DFT results

DFT (r2SCAN) gives Pb3ZrHfSnO9 [Cm, No. 8] (remark: doubtful: it includes the strain energy of another functional's geometry) an enthalpy of mixing ΔH$_{mix}$ from the Cm end members Pb$_3$ZrSn$_2$O$_9$ and Pb$_3$ZrHf$_2$O$_9$ of -4.479 meV/atom.
hybrid DFT (HSE06) gives a Sb substitutional on Pb in a sheet of PbSn$_3$O$_4$ (substituted fraction x = 1/4) an electron affinity (EA) of 2.20 eV.
DFT (PBEsol) predicts that InAlAsSb [R3m] has a formation energy per atom of -0.19 eV per atom.
DFT (PBEsol) gives the hexagonal HfMoP(10$\bar{1}$0) surface [P$\bar{6}$2m] (5.9 Å thick) (remark: doubtful) a DOS near E$_F$ (about ±0.2 eV) of 0.613 states/eV per atom.